Calculated properties

[r2SCAN meta-GGA] Al substituting for Cu at the metastable form of the Σ5 (310)[001] symmetric tilt grain boundary in θ-CuAl2, one antisite atom per 0.91 nm² (remark: not checked against measurements): solute binding energy at the most stable site relative to a substitutional site in bulk CuAl₂, negative if bound = -0.26 eV